First-principles data

We ran harmonic transition-state theory on RPBE//rev-vdW-DF2 on the elementary step SiH3N(CH3)2* → SiH2N(CH3)2* + H* on the Ni/Si-terminated NiSi(111) surface precovered by 1.9 acac nm⁻² (1.54 nm² cell, acac: acetylacetonate) (remark: the saddle has no imaginary mode on a rigid slab; may be too fast, as any rise to the separated fragments isn't counted) and found that its log10 of the reactive sticking probability at 300 °C, assuming no blocking by the layer is -13.2.
When initially bare bixbyite Y2O3(111) after replacing 4.6 O per nm² with S (cell area 1.94 nm²) is calculated with r²SCAN+rVV10 (remark: a rebuilt layer, which a real surface needn't reach), the initial mean Bader charge of surface Y later bonded to 1 added S is 2.19 e, the Q_Bader (mean, after modification) of surface Y bonded to 1 added S is 2.14 e, the average initial length of the Y–O back bonds left unbroken by the modification, for surface Y atoms that bond to 1 added S is 2.271 Å and the mean Y–O back-bond length after modification, intact back bonds of surface Y bonded to 1 added S is 2.226 Å.
When the abstraction Ga(C2H5)3(g) + CH3(g) → Ga(CH3CH)(C2H5)2(g) + CH4(g) is calculated with ωB97M-V//ωB97X-D3(BJ), the H(products) − H(reactants) at 298 K is -47.7 kJ mol⁻¹, the molar Gibbs energy change on reaction at 100 °C and a pressure of 1 bar is -48.3 kJ mol⁻¹, the molar Gibbs energy change on reaction at 200 °C and a pressure of 1 bar is -48.4 kJ mol⁻¹, the molar Gibbs energy change on reaction at 300 °C and a pressure of 1 bar is -48.3 kJ mol⁻¹ and the molar Gibbs energy change on reaction at 400 °C and a pressure of 1 bar is -48.2 kJ mol⁻¹.
We ran DD-RSH-CAM on a Sr substitutional on Zr (Sr_Zr) in ordered Hf0.5Zr0.5O2 (Cmmm, #65) and found that its transition level ε(2+/1+) measured from the VBM is 0.49 eV, its transition level ε(2+/1+) measured down from the CBM is 6.04 eV, its transition level ε(1+/1-) measured from the VBM is 1.37 eV, its transition level ε(1+/1-) measured down from the CBM is 5.15 eV, its transition level ε(1-/2-) measured from the VBM is 1.63 eV and its transition level ε(1-/2-) measured down from the CBM is 4.89 eV.
We ran r²SCAN ΔSCF on r²SCAN+rVV10 geometries on a surface Hf atom (bonded to 6 O, and to O of the adsorbate; 1.9 Å below the adsorbate-free surface's top heavy atom; one of 2 alike) beside the adsorbed product of the step Cr(CO)6 → Cr(CO)5* + CO on hydroxylated monoclinic HfO2 (-111) facet with 2.3 terminal OH and 2.3 μ-OH groups per nm² (surface coverage 0.76 nm⁻²) (remark: its lab check passed, but had no case like this; its calibration, in a metal, may not carry over; the product may have lower forms; less sure, as electrons probably drifted into a level that the hole pulls down; less sure for a transition metal in a compound) and found that its BE(Hf 4f7/2) relative to E_vac of the surface prior to adsorption (single-line experimental calibration) is 21.48 eV.
When a Ga atom (bonded to 6 O; to 5 O without the defect; 2.51 Å from the defect) at interstitial H (charge -1; as a hydroxyl; nearest metals Zn at 2.4 Å, Ga at 2.4 Å, Ga at 2.4 Å, Ga at 2.5 Å and Ga at 2.7 Å) in amorphous phase of In-Ga-Zn-O with 1:4:1 cation stoichiometry is calculated with r²SCAN (remark: not checked against measurements; a learned potential made the glass; metals trap two of the electrons, and in HSE06 such forms are almost never as stable as charge +1; includes a lasting rearrangement of the glass; without the cell's charged background, about 0.2 eV higher per unit of positive charge; with the core hole its sign may differ), the initial-state ΔBE(Ga 1s) vs. the Ga mean in the defect-free film is -0.40 eV and the ΔEB(Ga 1s, initial state) with respect to the same site in the defect-free cell is -0.74 eV.
We ran r²SCAN on r²SCAN+rVV10 geometries on one Cl2 molecule in non-crystalline SiO2 of normal mass density from a bond-switching simulation (lowest-energy solute site in one amorphous cell, centred 3.42 Å from the nearest atom of the solute-free host, minimum solute–host separation r(Cl–O) = 3.04 Å) (remark: not checked against measurements; the glass is a bond-switching model) and found that its solution energy E_sol (gas-phase reference, negative = bound) is -0.24 eV.
We ran RPBE-D3//r²SCAN+rVV10 on Si2Cl6 adsorbed on the clean β-Si3N4(0001) surface (coverage 0.67 per nm², reacted: split into Si2Cl4 (on N and Si) and 2 × Cl (on Si), 3 Si-Cl bonds opened and 1 Si-Cl bond formed) (remark: not checked against measurements; the surface is metastable, as it has a lower form; other products may be lower) and found that its E_ads for reactive adsorption from the gas phase (negative if exothermic) is -6.24 eV.